DFT results

Calculations on Ru2ZrSi (Fm-3m) (temperature: 300) with r2SCAN yield a phonon thermal conductivity κ_ph in the direction where it is highest, from the Boltzmann equation with r2SCAN at 300 K of 16.25 W/(m·K), an isotope-pure κ_ph at T = 300 K, averaged over directions (BTE, r2SCAN) of 18.50 W/(m·K), a four-phonon contribution to the total scattering rate of heat-carrying phonons at 300 K (BTE, r2SCAN) of 6.0 %, a phonon mean free path at 50% cumulative lattice thermal conductivity at 300 K (BTE, r2SCAN) of 22.3 nm, a κ_ph,a (300 K, r2SCAN BTE) of 16.25 W/(m·K) and a κ_lat,b (300 K, BTE, r2SCAN) of 16.25 W/(m·K).

With r2SCAN, we obtain for BaGeSi (P2_1/m) a phonon thermal conductivity κ_ph in the direction where it is highest, from the Boltzmann equation with r2SCAN at 300 K of 1.27 W/(m·K).